Calculated properties

According to RPBE on r2SCAN geometries, Al on Ti's site in TiSi2 in Cmcm (remark: not checked against measurements) has a dissolution energy of Al with elemental bulk Al and Ti as reference states of 3.46 eV.
At the r2SCAN level, LiTaO₃ in R3c, rhombohedral (LiNbO₃-type phase, biaxial tension in (0001), ε_xx = ε_yy, σ_zz = 0, z normal to the plane) (remark: the structure may change to another form before the highest stress; past the first instability in r2SCAN) shows a perpendicular strain ε_⊥ at an in-plane biaxial strain of 12.8% of -2.9 %, a perpendicular strain ε_⊥ at an in-plane biaxial strain of 13% of -3.0 %, a perpendicular strain ε_⊥ at an in-plane biaxial strain of 13.2% of -3.2 %, a perpendicular strain ε_⊥ at an in-plane biaxial strain of 13.5% of -3.5 %, a perpendicular strain ε_⊥ at an in-plane biaxial strain of 13.8% of -3.7 % and a perpendicular strain ε_⊥ at an in-plane biaxial strain of 14% of -3.9 %.
At the HSE06 level, Mg(Si)-Al(Si) in 4H-SiC (4H polytype, charge 0, spin 3/2, on the hexagonal site of Si and the quasi-cubic site of Si, about Cs symmetry, nucleus: Si with 4 C at 1.86 to 1.89 Å, 3.69 Å from the atom with the most spin, mean of 2 alike) (remark: the isotropic part lacks core polarization) shows an isotropic HFCC of ²⁹Si of 8.97 MHz and a ²⁹Si dipolar hyperfine coupling T (A∥ = a_iso + 2T) of -0.46 MHz.
At the r2SCAN ΔSCF on HSE06 geometries level, an Al atom (bonded to 4 O at 1.73 to 1.82 Å; 4.1 Å from the defect's centre; 4.6 Å into the amorphous Al2O3 from the interface at the Ga face (0001) of GaN) at interstitial H (charge -1; 3.3 Å into the amorphous Al2O3 from the interface at the Ga face (0001) of GaN) in a stack of Al2O3 on GaN(0001) (remark: atoms' shifts narrowly missed their lab check; one small model of the interface; the glass has partly ordered; includes a wider rearrangement of the stack; the frozen core made Al's shifts 12% off in test molecules) shows an Al 2p BE shift (reference: mean peak position inside the amorphous Al₂O₃, defect absent) of -0.19 eV.